First-principles data

Compound & Symmetry & Case & Method & Remark & γ$_{surf}$ [J/m2] & experiment \\
\hline
B1 VC & - & (001) facet, film thickness 10.3 Å & r²SCAN & doubtful: it includes the strain energy of another functional's geometry & 1.32 & VC (Fm-3m): mean surface energy = 1.35 J/m² \\
monoclinic ZnSnAsP & Cc & (010) facet, film thickness 4.1 Å & r2SCAN+rVV10 & - & 0.72 & - \\
rhombohedral TaSiC$_{2}$ & R3m & (11-20) facet, film thickness 8.0 Å & MACE-MPA-0 (machine-learned potential) & - & 1.69 & - \\
Li3LaBi2 & P-3m1 & (10-10) surface, 16.2 Å film & PET-OMat-S (machine-learned potential) & - & 0.73 & - \\
tetragonal YCuAs$_{2}$ & P4/nmm & (100) facet, film thickness 7.7 Å & PET-OMat-S (machine-learned potential) & - & 1.00 & - \\
wurtzite AlP & P63mc & (11-20) surface, 5.8 Å film & r2SCAN+D3(BJ) & doubtful: it includes the strain energy of another functional's geometry & 1.15 & - \\
tetragonal Ru$_{2}$PtNi$_{2}$Al$_{5}$ & P4/mmm & (110) facet, film thickness 6.4 Å & GGA-PBEsol & - & 1.90 & - \\
rhombohedral Li$_{2}$HCl & R-3m & (11-20) facet, film thickness 8.3 Å & GGA-PBE & doubtful: it includes the strain energy of another functional's geometry & 0.29 & - \\
PtPdSi2 & Pmn21 & (100) surface, 3.6 Å film & r²SCAN & doubtful: it includes the strain energy of another functional's geometry & 1.26 & - \\
rhombohedral K$_{4}$NaCl$_{5}$ & R-3m & (11-20) facet, film thickness 6.6 Å & WC & - & 0.33 & - \\
hexagonal HfMoN$_{2}$ & P-6m2 & (11-20) facet, film thickness 8.8 Å & GGA-PBE & doubtful: it includes the strain energy of another functional's geometry & 2.17 & - \\
hexagonal Sr$_{3}$CrN$_{3}$ & P6$_{3}$/m & (0001) facet, film thickness 10.4 Å & PET-OMat-S (machine-learned potential) & - & 0.46 & - \\
Ru & - & (10-10) facet, film thickness 4.6 Å & AM05 & doubtful: it includes the strain energy of another functional's geometry & 3.39 & - \\
L11 PtAg & R-3m & (10-10) facet, film thickness 4.9 Å & PET-MAD-S 1.6 (machine-learned potential) & - & 1.50 & - \\
monoclinic TaNbW$_{2}$ & C2/c & (001) facet, film thickness 6.9 Å & DFT-LDA & doubtful: it includes the strain energy of another functional's geometry & 3.43 & - \\
L10 NiFe & P4/mmm & (101) surface, 12.3 Å film & SevenNet-0 (machine-learned potential) & - & 1.80 & - \\